{"compound": "MgPb2S2Se", "space_group": "P-3m1", "method": "PBEsol", "shear modulus (VRH average) [GPa]": 30.77, "VRH-averaged elastic modulus E [GPa]": 79.26, "elastic stiffness c11 [GPa]": 94.09, "elastic stiffness c12 [GPa]": 41.47, "elastic stiffness c13 [GPa]": 47.74}